DFT results

Zn(C2H5)2 adsorbed on C2H5-precovered Ru(0001) with 4.9 C2H5 per nm², cell cross-section 1.02 nm^2 by r2SCAN+rVV10//rev-vdW-DF2 (remark: the same calculation in rev-vdW-DF2 missed its lab check on clean surfaces; an adsorbed state may be short-lived; the layer has a lower arrangement that the search missed; the search may have missed a lower arrangement of the layer) → adsorption energy (negative values indicate binding) -1.35 eV
atomic Cl adsorbed on Ni-terminated δ-Ni2Si(100) (axes b < a < c) precovered with 9.6 O per nm², 1.05 nm² cell by optB88-vdW//rev-vdW-DF2 (remark: the same calculation in rev-vdW-DF2 missed its lab check on clean surfaces; the surface itself rearranges; the layer rearranges into a lower form than its reference; may include a further rebuilding of the surface) → adsorption energy (negative values indicate binding) -3.28 eV, E_ads − E_ads(clean surface), positive if weaker 0.23 eV
SiF3I on the Si-terminated (110) surface of Mo5Si3 by RPBE//rev-vdW-DF2 (remark: the same calculation in rev-vdW-DF2 missed its lab check) → adsorption energy (negative values indicate binding) 0.49 eV, ΔE_form (ref. HF(g), SiH4(g), HI(g), H2(g)) -3.49 eV
HCOOH on the bare GaN(10-10) surface, not dissociated, surface concentration 1.01E14 cm-2 by ωB97M-V//r2SCAN+rVV10 (remark: not checked against measurements; at best metastable, as a reacted form is lower in r2SCAN+rVV10) → E_ads (negative for stable adsorption) -1.86 eV
CH3CH(CH3)OH adsorbed on the (110) face of molybdenum already covered with 2.3 cyclopentadienyl ligands per square nanometer, cell cross-section 1.75 nm^2 by optB88-vdW//rev-vdW-DF2 (remark: the same calculation in rev-vdW-DF2 missed its lab check on clean surfaces) → adsorption energy (negative values indicate binding) -0.88 eV
SiI4 adsorbed on bare cubic TaN(100), distorted, coverage 0.65 per nm², intact by r2SCAN+rVV10 (remark: this method missed its lab check; partly dissociated, with a bond stretched by over 18%; the thin slab distorts; the surface is metastable, as it has a lower form; at best metastable, as a reacted form is lower in r2SCAN+rVV10) → E_ads (negative for stable adsorption) -5.18 eV
HF adsorbed on Si-terminated TaSi2(10-12) precovered with 19.6 F per nm², 1.53 nm² cell by r2SCAN+rVV10//rev-vdW-DF2 (remark: the same calculation in rev-vdW-DF2 missed its lab check on clean surfaces; the surface itself rearranges; the layer rearranges into a lower form than its reference; the layer has a lower arrangement that the search missed; may include a further rebuilding of the surface) → adsorption energy (negative values indicate binding) -0.77 eV
N2 adsorbed at the a-HfO2 surface with an F density of 6.7 per nm², not dissociated, surface concentration 0.84E14 cm-2 by rev-vdW-DF2//r2SCAN+rVV10 (remark: not checked against measurements; one small patch, and a learned potential made the glass; the surface is metastable, as it has a lower form) → E_ads (negative for stable adsorption) -0.33 eV
InMe3 adsorbed on hydroxylated MgO(111), with 13.1 bridging OH per nm², not dissociated, surface concentration 1.09E14 cm-2 by ωB97M-V//r2SCAN+rVV10 (remark: not checked against measurements) → E_ads (negative for stable adsorption) -1.16 eV
SiMe3(NHSiMe3) adsorbed on hydroxylated hexagonal La2O3(0001), with 10.0 OH per nm², coverage 0.83 per nm², intact by RPBE-D3//r2SCAN+rVV10 (remark: not checked against measurements; one of several forms of this termination; the surface is metastable, as it has a lower form; a bond of the surface opens) → E_ads (negative for stable adsorption) -1.13 eV
CH4 adsorbed on Ir(100) by RPBE//rev-vdW-DF2 (remark: the same calculation in rev-vdW-DF2 missed its lab check) → adsorption energy (negative values indicate binding) 0.11 eV
SiHCl3 on the bare AlN(10-10) surface, not dissociated, surface concentration 1.08E14 cm-2 by ωB97M-V//r2SCAN+rVV10 (remark: not checked against measurements; partly dissociated, with a bond stretched by over 18%; at best metastable, as a reacted form is lower in r2SCAN+rVV10) → E_ads (negative for stable adsorption) -3.06 eV